We ran r²SCAN on orthorhombic LaCu₂GeN (Cmcm, #63) and found that its number of electrons in occupied 4s states per Ge atom is 1.5, its centroid of the occupied Ge 4s PDOS (E_F = 0) is -9.03 eV, its number of electrons in occupied 4p states per Ge atom is 3.2, its centroid of the occupied Ge 4p PDOS (E_F = 0) is -3.12 eV, its number of electrons in occupied 2p states per N atom is 4.1 and its centroid of the occupied N 2p PDOS (E_F = 0) is -2.79 eV.

We ran r²SCAN on Ba6PdPtIn (P312) and found that its number of electrons in occupied 5s states per In atom is 1.8, its centroid of the occupied In 5s PDOS (E_F = 0) is -5.11 eV, its number of electrons in occupied 5p states per In atom is 3.1 and its centroid of the occupied In 5p PDOS (E_F = 0) is -0.86 eV.

We ran r²SCAN+rVV10 on trigonal Ge₂Sb₂Se₅ (P-3m1, #164) and found that its number of electrons in occupied 4s states per Ge atom is 1.9, its mean energy of the filled germanium 4s states measured from the valence band edge is -7.26 eV, its number of electrons in occupied 4p states per Ge atom is 1.9, its number of electrons in occupied 5s states per Sb atom is 1.9, its mean energy of the filled antimony 5s states measured from the valence band edge is -8.93 eV and its number of electrons in occupied 5p states per Sb atom is 2.5.

When orthorhombic Th₂Cd₃Sn₃ (Pmmm, #47) is calculated with r²SCAN, the number of electrons in occupied 5s states per Sn atom is 1.5, the centroid of the occupied Sn 5s PDOS (E_F = 0) is -7.31 eV, the number of electrons in occupied 5p states per Sn atom is 2.8 and the centroid of the occupied Sn 5p PDOS (E_F = 0) is -2.63 eV.

When monoclinic KThO(AsO₄) (C2/c, #15) is calculated with r²SCAN, the number of electrons in occupied 4s states per As atom is 0.5, the mean energy of the filled arsenic 4s states measured from the valence band edge is -8.65 eV, the number of electrons in occupied 4p states per As atom is 1.2, the mean energy of the filled arsenic 4p states measured from the valence band edge is -5.15 eV, the number of electrons in occupied 2p states per O atom is 4.9 and the mean energy of the filled oxygen 2p states measured from the valence band edge is -2.56 eV.

We ran r²SCAN+U on orthorhombic MnUO₄ (Imma, #74) and found that its number of electrons in occupied 2p states per O atom is 4.7 and its mean energy of the filled oxygen 2p states measured from the valence band edge is -3.84 eV.

When orthorhombic BaEu₂Mn₂O₇ (Cmcm, #63) is calculated with r²SCAN+U, the number of electrons in occupied 3d states per Mn atom is 4.9, the centroid of the occupied Mn 3d PDOS (E_F = 0) is -4.47 eV, the number of electrons in occupied 2p states per O atom is 5.0 and the centroid of the occupied O 2p PDOS (E_F = 0) is -3.53 eV.

When tetragonal Hf₂Ag (I4/mmm, #139) is calculated with r²SCAN, the number of electrons in occupied 5d states per Hf atom is 3.1, the centroid of the occupied Hf 5d PDOS (E_F = 0) is -1.76 eV, the number of electrons in occupied 4d states per Ag atom is 9.7 and the centroid of the occupied Ag 4d PDOS (E_F = 0) is -5.48 eV.

When tetragonal SrPdSn₂Si (I4mm, #107) is calculated with r²SCAN, the number of electrons in occupied 4d states per Pd atom is 9.4, the centroid of the occupied Pd 4d PDOS (E_F = 0) is -3.74 eV, the number of electrons in occupied 5s states per Sn atom is 1.5, the centroid of the occupied Sn 5s PDOS (E_F = 0) is -7.20 eV, the number of electrons in occupied 5p states per Sn atom is 2.7 and the centroid of the occupied Sn 5p PDOS (E_F = 0) is -3.33 eV.

When tetragonal BaCu₈As₄ (I4/m, #87) is calculated with r²SCAN, the number of electrons in occupied 5p states per Ba atom is 6.0, the centroid of the occupied Ba 5p PDOS (E_F = 0) is -14.08 eV, the number of electrons in occupied 3d states per Cu atom is 9.7, the centroid of the occupied Cu 3d PDOS (E_F = 0) is -3.12 eV, the number of electrons in occupied 4s states per As atom is 1.7 and the centroid of the occupied As 4s PDOS (E_F = 0) is -11.53 eV.

We ran r²SCAN on orthorhombic SrCuScS₃ (Cmcm, #63) and found that its number of electrons in occupied 3d states per Cu atom is 9.7, its mean energy of the filled copper 3d states measured from the valence band edge is -2.19 eV, its number of electrons in occupied 3d states per Sc atom is 1.7, its number of electrons in occupied 3p states per S atom is 5.0 and its mean energy of the filled sulfur 3p states measured from the valence band edge is -3.22 eV.

We ran r²SCAN on La2Rh9B6 (P6/mmm) and found that its number of electrons in occupied 2p states per B atom is 2.3 and its centroid of the occupied B 2p PDOS (E_F = 0) is -4.48 eV.

We ran r²SCAN+rVV10 on rhombohedral Bi₃SbTe₆ (R-3m, #166) and found that its number of electrons in occupied 5s states per Te atom is 1.9, its mean energy of the filled tellurium 5s states measured from the valence band edge is -10.96 eV, its number of electrons in occupied 5p states per Te atom is 4.3 and its mean energy of the filled tellurium 5p states measured from the valence band edge is -2.46 eV.

When orthorhombic Pt₅Ga (Cmmm, #65) is calculated with r²SCAN, the number of electrons in occupied 5d states per Pt atom is 8.9, the centroid of the occupied Pt 5d PDOS (E_F = 0) is -3.49 eV, the number of electrons in occupied 4s states per Ga atom is 1.2, the centroid of the occupied Ga 4s PDOS (E_F = 0) is -7.73 eV, the number of electrons in occupied 4p states per Ga atom is 2.2 and the centroid of the occupied Ga 4p PDOS (E_F = 0) is -5.10 eV.

We ran r²SCAN+rVV10 on monoclinic Rb₃AmP₂S₈ (P2₁, #4) and found that its number of electrons in occupied 3p states per S atom is 4.7 and its mean energy of the filled sulfur 3p states measured from the valence band edge is -2.35 eV.

We ran r²SCAN on triclinic K₂Mg[B₆O₇(OH)₆]₂·4H₂O (P-1, #2) and found that its number of electrons in occupied 3p states per K atom is 6.0, its mean energy of the filled potassium 3p states measured from the valence band edge is -10.76 eV, its number of electrons in occupied 1s states per H atom is 0.4, its mean energy of the filled hydrogen 1s states measured from the valence band edge is -6.32 eV, its number of electrons in occupied 2p states per B atom is 1.1 and its mean energy of the filled boron 2p states measured from the valence band edge is -5.07 eV.

When orthorhombic RaMnF₄ (Cmc2₁, #36) is calculated with r²SCAN+U, the number of electrons in occupied 3d states per Mn atom is 5.2, the mean energy of the filled manganese 3d states measured from the valence band edge is -1.72 eV, the number of electrons in occupied 2p states per F atom is 5.8 and the mean energy of the filled fluorine 2p states measured from the valence band edge is -3.96 eV.

When orthorhombic Ga₃Cl₇ (Pna2₁, #33) is calculated with r²SCAN+rVV10, the number of electrons in occupied 4s states per Ga atom is 1.2, the mean energy of the filled gallium 4s states measured from the valence band edge is -4.53 eV, the number of electrons in occupied 4p states per Ga atom is 1.2, the number of electrons in occupied 3p states per Cl atom is 5.4 and the mean energy of the filled chlorine 3p states measured from the valence band edge is -2.06 eV.

We ran r²SCAN on Ag3Au2Ga (Pmm2) and found that its number of electrons in occupied 4d states per Ag atom is 9.8, its centroid of the occupied Ag 4d PDOS (E_F = 0) is -4.91 eV, its number of electrons in occupied 5d states per Au atom is 9.7, its centroid of the occupied Au 5d PDOS (E_F = 0) is -4.50 eV, its number of electrons in occupied 4s states per Ga atom is 1.4 and its centroid of the occupied Ga 4s PDOS (E_F = 0) is -6.45 eV.

When orthorhombic Fe₆CoAl (Cmmm, #65) is calculated with r²SCAN, the number of electrons in occupied 3d states per Fe atom is 6.8, the centroid of the occupied Fe 3d PDOS (E_F = 0) is -2.69 eV, the number of electrons in occupied 3d states per Co atom is 7.7, the centroid of the occupied Co 3d PDOS (E_F = 0) is -2.86 eV, the number of electrons in occupied 3p states per Al atom is 2.8 and the centroid of the occupied Al 3p PDOS (E_F = 0) is -3.93 eV.

When C2H4F7OSb (P21/c) is calculated with r²SCAN+rVV10, the number of electrons in occupied 2p states per C atom is 2.4, the mean energy of the filled carbon 2p states measured from the valence band edge is -3.58 eV, the number of electrons in occupied 2p states per O atom is 4.5, the mean energy of the filled oxygen 2p states measured from the valence band edge is -4.15 eV, the number of electrons in occupied 2p states per F atom is 5.6 and the mean energy of the filled fluorine 2p states measured from the valence band edge is -1.53 eV.

When hexagonal Pd₆Sn₂P (P-62m, #189) is calculated with r²SCAN, the number of electrons in occupied 4d states per Pd atom is 9.3, the centroid of the occupied Pd 4d PDOS (E_F = 0) is -3.68 eV, the number of electrons in occupied 5s states per Sn atom is 1.4, the centroid of the occupied Sn 5s PDOS (E_F = 0) is -8.54 eV, the number of electrons in occupied 5p states per Sn atom is 2.6 and the centroid of the occupied Sn 5p PDOS (E_F = 0) is -4.23 eV.

We ran r²SCAN+rVV10 on orthorhombic C₂HN₃PbS (Pbca, #61) and found that its number of electrons in occupied 2p states per N atom is 3.5, its mean energy of the filled nitrogen 2p states measured from the valence band edge is -5.12 eV, its number of electrons in occupied 1s states per H atom is 0.7, its mean energy of the filled hydrogen 1s states measured from the valence band edge is -7.88 eV, its number of electrons in occupied 3p states per S atom is 4.4 and its mean energy of the filled sulfur 3p states measured from the valence band edge is -2.66 eV.

We ran r²SCAN on LaY2Pd (Cmcm) and found that its number of electrons in occupied 4d states per Pd atom is 9.2 and its centroid of the occupied Pd 4d PDOS (E_F = 0) is -3.53 eV.

When La3Pd3Cu (C2/m) is calculated with r²SCAN, the number of electrons in occupied 3d states per Cu atom is 9.7 and the centroid of the occupied Cu 3d PDOS (E_F = 0) is -3.07 eV.

When monoclinic Am₃NbO₆ (P2₁/c, #14) is calculated with r²SCAN, the number of electrons in occupied 2p states per O atom is 4.8 and the mean energy of the filled oxygen 2p states measured from the valence band edge is -5.03 eV.

When orthorhombic Sr₂CrO₄ (Pnma, #62) is calculated with r²SCAN+U, the number of electrons in occupied 3d states per Cr atom is 4.0, the mean energy of the filled chromium 3d states measured from the valence band edge is -3.89 eV, the number of electrons in occupied 2p states per O atom is 5.1 and the mean energy of the filled oxygen 2p states measured from the valence band edge is -3.78 eV.

When orthorhombic YbPdSb (Pnma, #62) is calculated with r²SCAN, the number of electrons in occupied 5d states per Yb atom is 1.9, the number of electrons in occupied 4f states per Yb atom is 13.7, the centroid of the occupied Yb 4f PDOS (E_F = 0) is -0.27 eV, the number of electrons in occupied 4d states per Pd atom is 9.3, the centroid of the occupied Pd 4d PDOS (E_F = 0) is -3.22 eV and the number of electrons in occupied 5s states per Sb atom is 1.4.

When orthorhombic TiNb₃Al₄ (Pmn2₁, #31) is calculated with r²SCAN, the number of electrons in occupied 3d states per Ti atom is 2.8, the centroid of the occupied Ti 3d PDOS (E_F = 0) is -1.62 eV, the number of electrons in occupied 4d states per Nb atom is 4.4, the centroid of the occupied Nb 4d PDOS (E_F = 0) is -1.88 eV, the number of electrons in occupied 3p states per Al atom is 2.2 and the centroid of the occupied Al 3p PDOS (E_F = 0) is -3.18 eV.

We ran r²SCAN+rVV10 on triclinic PtH₁₄C₁₀O₄ (P-1, #2) and found that its number of electrons in occupied 5d states per Pt atom is 8.3, its mean energy of the filled platinum 5d states measured from the valence band edge is -1.83 eV, its number of electrons in occupied 1s states per H atom is 0.6, its mean energy of the filled hydrogen 1s states measured from the valence band edge is -5.67 eV, its number of electrons in occupied 2p states per C atom is 2.7 and its mean energy of the filled carbon 2p states measured from the valence band edge is -5.54 eV.

We ran r²SCAN on scheelite-type NaLaW₂O₈ (I-4, #82) and found that its number of electrons in occupied 2p states per O atom is 4.8 and its mean energy of the filled oxygen 2p states measured from the valence band edge is -1.94 eV.

We ran r²SCAN on tetragonal LaRhIrSnP (P4/nmm, #129) and found that its number of electrons in occupied 5d states per Ir atom is 7.8, its centroid of the occupied Ir 5d PDOS (E_F = 0) is -3.65 eV, its number of electrons in occupied 5s states per Sn atom is 1.3, its centroid of the occupied Sn 5s PDOS (E_F = 0) is -8.00 eV, its number of electrons in occupied 5p states per Sn atom is 2.7 and its centroid of the occupied Sn 5p PDOS (E_F = 0) is -3.67 eV.